At the GGA-PBE level, TaOsB (Pnma) shows a magnetic moment of 0.00 μB per atom.
At the r²SCAN+U level, MoFeLiO4Cl (P2_1/m) shows a magnetic moment of 0.00 μB per atom.
According to r²SCAN+rVV10, HgHfO3 (R-3c) has a formation energy of -2.43 eV per atom.
According to r²SCAN, TaZrO3F3 (R3) has a volume of 16.1 Å³ per atom.